PBE run on Al3InGa2Te4S4 [Pm] (remark: doubtful: the cell and its end members may not have kept one structure) finished: formation energy referenced to the Pm phases of In2GaTe2S2 and Al2GaTe2S2 = 3.478 meV per atom